With PBEsol on HSE06 geometries, we obtain for a substitutional zinc impurity at the silicon site in low quartz (silica) (charge -1, spin 1/2, about C2 symmetry, nucleus: O with 1 Si at 1.59 Å and 1 Zn at 1.86 Å, with the most spin, mean of 4 alike) an isotropic hyperfine parameter a for ¹⁷O of -7.38 MHz, an electron–nuclear dipolar coupling constant T for ¹⁷O (A∥ = A$_{iso}$ + 2T) of -27.8 MHz and an atomic spin population (Voronoi partitioning) of 0.183 electrons.
Calculations on an interstitial carbon atom in m-hafnia (charge +3, spin 1/2, about C1 symmetry, nucleus: O with 1 C at 1.35 Å and 3 Hf at 2.23 to 2.41 Å, 1.35 Å from the atom with the most spin) with DFT-HSE06 (remark: this charge is never the stable one) yield an isotropic hyperfine parameter a for ¹⁷O of -25.1 MHz, an electron–nuclear dipolar coupling constant T for ¹⁷O (A∥ = A$_{iso}$ + 2T) of -16.8 MHz, a quadrupolar coupling constant χ of oxygen-17 of -7.78 MHz, a quadrupolar asymmetry parameter η$_Q$ of 0.45, an atomic spin population (Voronoi partitioning) of 0.091 electrons and a l = 0 projected spin population in the atom's PAW sphere of 0.003 electrons.
With DD-PBE0 on HSE06 geometries, we obtain for F on O's site next to interstitial H in α-Al2O3 (space group R-3c) (charge +1, spin 1/2, about C1 symmetry, nucleus: O with 4 Al at 1.84 to 1.99 Å and 1 H at 2.04 Å, 2.04 Å from the atom with the most spin) (remark: this charge is never the stable one) an isotropic hyperfine parameter a for ¹⁷O of -42.4 MHz, an electron–nuclear dipolar coupling constant T for ¹⁷O (A∥ = A$_{iso}$ + 2T) of -9.43 MHz, a quadrupolar coupling constant χ of oxygen-17 of 2.13 MHz and an atomic spin population (Voronoi partitioning) of 0.051 electrons.